## AlLaS₅Si (Pbca)
r2SCAN+rVV10 results
volume: 22.3 Å³ per atom